La2Pd4Zn3In [P-4m2], neutral vacancy on the palladium sublattice (site 2 of 3), 30-atom cell, μi = μi(pure element) | vdW-DF (remark: doubtful: it includes the strain energy of another functional's geometry) | defect formation enthalpy ΔHf 0.73 eV
CrS2 [R3m], neutral vacancy on the chromium sublattice, 48-atom supercell, S-rich conditions | TM (remark: doubtful: it includes the strain energy of another functional's geometry) | defect formation enthalpy ΔHf 3.42 eV
HfZrS2Te2, neutral vacancy on the tellurium sublattice in a sheet, 36-atom cell, μi = μi(pure element) | SCAN+rVV10 (remark: doubtful: it includes the strain energy of another functional's geometry) | defect formation enthalpy ΔHf 2.17 eV
LaFe4Al8 [I4/mmm], neutral oxygen interstitial, 26-atom cell, μi = μi(pure element) | DFT-PBEsol | defect formation enthalpy ΔHf -2.56 eV
Ga2Ti2O7 [P21/c], neutral O vacancy (site 1 of 4), 44-atom cell, from the pure elements | DFT (LDA) (remark: doubtful: it includes the strain energy of another functional's geometry) | defect formation enthalpy ΔHf 5.94 eV
KH3Cu2P2O8F2 [C2/m], neutral fluorine interstitial, 36-atom cell, μi = μi(pure element) | DFT-HSE06 (remark: doubtful: it includes the strain energy of another functional's geometry) | defect formation enthalpy ΔHf 0.70 eV
Cu2InAlSSe3 [P1], neutral vacancy on the sulfur sublattice, 40-atom cell, μi = μi(pure element) | r2SCAN+rVV10 (remark: doubtful: it includes the strain energy of another functional's geometry) | defect formation enthalpy ΔHf 3.38 eV
CaMn2NAs [Cmcm], neutral vacancy on the calcium sublattice, 30-atom cell, μi = μi(pure element) | DFT-r2SCAN | defect formation enthalpy ΔHf 4.51 eV
In2Al2P3As [Fmm2], neutral aluminum-on-indium antisite defect, 32-atom cell, μi = μi(pure element) | DFT-HSE06 (remark: doubtful: it includes the strain energy of another functional's geometry) | defect formation enthalpy ΔHf -0.70 eV
Sc2Zn2Sn [P4/mbm], neutral Sc-on-Zn antisite, 30-atom cell, from the pure elements | DFT (LDA) (remark: doubtful: it includes the strain energy of another functional's geometry) | defect formation enthalpy ΔHf 1.32 eV
Ti4PdS8 [F-43m], neutral vacancy on the titanium sublattice, 52-atom cell, μi = μi(pure element) | N12 | defect formation enthalpy ΔHf 5.07 eV
Li2InGaSe4 [I-4], neutral Ga-on-Li antisite (site 1 of 2), 40-atom cell, from the pure elements | DFT-PBEsol | defect formation enthalpy ΔHf 2.84 eV
PdN2O6, neutral vacancy on the oxygen sublattice (site 1 of 3) in a sheet, 36-atom cell, μi = μi(pure element) | SCAN (remark: doubtful: it includes the strain energy of another functional's geometry) | defect formation enthalpy ΔHf 0.70 eV
Ba2LuIrO6 [Fm-3m], neutral Lu-on-Ba antisite, 30-atom cell, from the pure elements | r2SCAN+rVV10 (remark: doubtful: it includes the strain energy of another functional's geometry) | defect formation enthalpy ΔHf -0.01 eV
Ti5Si [R32], neutral Si vacancy, 24-atom cell, Ti-rich | DFT-PBEsol | defect formation enthalpy ΔHf 2.43 eV
MgGa12 [Im-3], neutral Mg-on-Ga antisite, 26-atom cell, Mg-rich | DFT-HSE06 (remark: doubtful: it includes the strain energy of another functional's geometry) | defect formation enthalpy ΔHf -0.10 eV
HfGeO4 [P4/nbm], neutral Ge vacancy, 48-atom cell, from the pure elements | SOGGA11 (remark: doubtful: it includes the strain energy of another functional's geometry) | defect formation enthalpy ΔHf 11.09 eV
Mg2ZrPt3 [P-3m1], neutral vacancy on the platinum sublattice (next to 5 Mg and 3 Zr), 36-atom cell, μi = μi(pure element) | DFT-PBEsol | defect formation enthalpy ΔHf 1.68 eV
TaPd9Zn2 [P4/mmm], neutral vacancy on the zinc sublattice, 48-atom cell, μi = μi(pure element) | DFT-PBEsol | defect formation enthalpy ΔHf 2.83 eV
Pb2Sn2SeTe3 [R-3m], neutral Se vacancy, 32-atom cell, from the pure elements | DFT-r2SCAN | defect formation enthalpy ΔHf 2.45 eV
Hg3ZnS4 [P-43m], neutral vacancy on the mercury sublattice, 32-atom cell, μi = μi(pure element) | DFT-PBEsol | defect formation enthalpy ΔHf 2.43 eV
BaSrFeO4 [Cmcm], neutral vacancy on the strontium sublattice, 28-atom cell, μi = μi(pure element) | DFT-HSE06 (remark: doubtful: it includes the strain energy of another functional's geometry) | defect formation enthalpy ΔHf 7.66 eV
EuRhAl4Si2 [P4/mmm], neutral rhodium-on-silicon antisite defect, 32-atom cell, μi = μi(pure element) | DFT-HSE06 (remark: doubtful: it includes the strain energy of another functional's geometry) | defect formation enthalpy ΔHf -1.41 eV
Na4MgSi2Se6 [C2], neutral vacancy on the selenium sublattice (site 1 of 3), 26-atom cell, μi = μi(pure element) | TM (remark: doubtful: it includes the strain energy of another functional's geometry) | defect formation enthalpy ΔHf 2.75 eV